Computed values

| crystal | case | method | remark | binding energy to the wall (positive if they attract) [eV] | size of its energy difference between the two domains [eV] |
|---|---|---|---|---|---|
| Li in place of Zn at the 180° domain wall on (10-10) in wurtzite ZnO | the zigzag inversion boundary IDB*, charge -1, one defect per 101 Å² of wall | HSE06 on r2SCAN+rVV10 geometries | not checked against measurements; uncorrected for its images' field, which can attract the wall | 0.071 | 0.000 |